Computed values

- BaAg$_2$MnS$_4$ (I222, #23), applied [001]–[100] shear of +0.75%: SevenNet-0 (machine-learned potential) (remark: doubtful: it relaxed to a cell whose proportions differ from the given one's by over 8%) strain energy per atom 0.040 meV atom⁻¹, shear stress component 0.073 GPa
- Pd$_3$In$_2$Sn$_3$ (R-3m, #166), at 5 GPa: r2SCAN meta-GGA atomic volume 19.5 Å³ per atom